trigonal La₃Te₂S in P3̄m1, no. 164, element: S, hole: whole | r2SCAN, with a whole hole | first inflection of the S K edge with a whole hole 2470.8 eV | first peak of the S K edge with a whole hole 2473.0 eV | cross-section at the first peak of the S K edge with a whole hole 0.170 Mb | tallest peak of the S K edge with a whole hole 2473.0 eV